r²SCAN+rVV10 gives a (100)-oriented CaNiCo2O6 surface (No. 62) an E_surf of 1.40 J m-2.
r2SCAN predicts that the (120) surface of PdPt3S4 (P42/m) (remark: may be polar) has an E_surf of 1.04 J m-2.
r²SCAN+rVV10 gives AcTa2O6 (No. 123) a charge-current spin polarization P_j (majority spin positive) of 0.00 %, a square root of the Fermi-surface average of v_F² of 6.07 10⁵ m/s, a lowest Drude plasma frequency in any crystal direction of 3.43 eV, a resistivity × mean free path (ρλ) of 23.1 10⁻¹⁶ Ω m², a best-axis ρλ product of 20.2 10⁻¹⁶ Ω m² and a ρ × λ (worst-case axis) of 24.9 10⁻¹⁶ Ω m².
r²SCAN+U gives Nb3VO6 (No. 20) (remark: the magnetic order is undecided) a maximum on-site magnetic moment of 1.68 μ_B, a μ_0M_s of 0.20 T, an absolute value of the spin polarization at E_F of 74 % and an energy by which FM order is favored over the best competing order of 2 meV per magnetic atom.
r2SCAN predicts that the (100) surface of KLaW2O8 (I-4) has an E_surf of 0.83 J m-2.
r2SCAN predicts that CrSi12As6 (No. 148) (spin polarization neglected) has a mean atomic volume of 21.5 A^3/atom.
r2SCAN gives CaHo2Te3 (No. 164) a mean atomic volume of 29.6 A^3/atom.
r²SCAN, for one domain at 0 K predicts that Hf3GeO8 (No. 121) has an unsigned longitudinal piezoelectric modulus d in the c direction of 0.0 pC/N.
r²SCAN+rVV10 gives the (203) surface of KGaSb4 (Pnma) (remark: may be polar) an E_surf of 0.58 J m-2.
r2SCAN gives Ho3MgBi5 (P63/mcm) (remark: 4f moments left out) a net spin moment of 0.00 μB per atom.
r²SCAN+rVV10 predicts that CsBi (No. 14) has a formation energy per atom of -0.54 eV atom⁻¹.
HSE06 gives OsTeSe (P213) a calculated band gap of 0.67 eV.
PBEsol predicts that CoBeB3 (Pmn21) has a mass density of 4.46 g/cm^3, an energy relative to competing phases of 175 meV atom⁻¹ and an electronic DOS g(E_F) of 0.34 per eV per atom.
HSE06 gives K6NaGeVO8 (No. 2) a calculated direct gap E_g^dir of 4.81 eV, a mass density of 2.79 g/cm^3 and an energy relative to competing phases of 19 meV atom⁻¹.
r2SCAN predicts that Cs3Ge (No. 217) (wavelength: 555, thickness: 200) has a difference in %R between polarizations (λ = 555 nm) of 0 points.
r2SCAN gives Ag4CdSi2Te7 (No. 5) a net spin moment of 0.00 μB per atom.
r²SCAN+rVV10 gives NaSnTe2 (No. 166) a net spin moment of 0.00 μB per atom.
r2SCAN predicts that CaGa2AlON3 (P3m1) has a calculated direct gap E_g^dir of 2.93 eV.
r2SCAN gives Hf4Ni3CuSn4 (No. 215) a ρ(300 K) for 8 nm × 8 nm wire from r2SCAN of 45.2 μΩ-cm.
HSE06 predicts that Mg6GeO8 (No. 225) has a formation energy per atom of -2.61 eV atom⁻¹.
r²SCAN with the gap of HSE06, with independent particles gives ScGaNb2O8 (P2) an extinction coefficient κ of the film at a wavelength of 193 nm of 1.31 and a thin-film refractive index (n) at λ = 193 nm of 2.77.
r2SCAN predicts that Ba11Zr5Sb6O33 (No. 160) has a net spin moment of 0.00 μB per atom.
HSE06 predicts that HfAs2Se2 (R-3m) (remark: without spin-orbit coupling) has a calculated band gap of 0.08 eV.
AMSET without the carriers' screening of phonons (r²SCAN's bands fitted to HSE06's, without spin-orbit coupling) gives Bi6WO12 (No. 148) (temperature: 900, bands: hse06, carriers: electrons, doping: 19) a Seebeck coefficient calculated with AMSET at 900 K and an electron concentration of 10¹⁹ cm⁻³ of -570 μV/K, an n-type PF_max at 900 K calculated with AMSET of 6.8 μW/(cm K²), a maximum n-type power factor along the best axis at 900 K (AMSET) of 7.9 μW/(cm K²), a best-to-worst-axis S²σ ratio at 900 K from AMSET, at the electron concentration that maximizes the best-axis S²σ of 1.7 and a zT_max (n-type, 900 K, assumed κ_lat) of 0.51.